DFT results

## amorphous La2O3, reaction La-O + HBr → La-Br + H-O of one molecule with one La-O bond, at one 2.53 Å bond picked for a low transition state, with the attacked La bonded to 6 O, and the leaving O to 4 La at angles of 98°, 106° and 139° to the bond, before the molecule comes
r2SCAN+rVV10 results
remark: a learned potential made the glass
Bader atomic charge Q of the attacked lanthanum centre: 2.06 e
Bader charge on the leaving O atom: -1.38 e

## a-La2Hf2O7, reaction La-O + NH3 → La-NH2 + H-O of one molecule with one La-O bond, bond length 2.55 Å (representative site), attacked La bonded to 8 O, leaving O bonded to 1 Hf and 3 La, angles to the bond 101°, 111° and 115°, prior to molecule arrival
r2SCAN+rVV10 results
remark: a learned potential made the glass
Bader atomic charge Q of the attacked lanthanum centre: 2.16 e
Bader charge on the leaving O atom: -1.36 e